First-principles data

When tetragonal LaOF in P4/nmm is calculated with r²SCAN, the optical permittivity ε_opt is 3.38, the ionic dielectric constant ε_ion is 10.8, the optical index n is 1.84, the birefringence is 0.109, the below-gap reflectance is 0.087 and the electronic dipole polarizability is 5.11 Å³ per formula unit.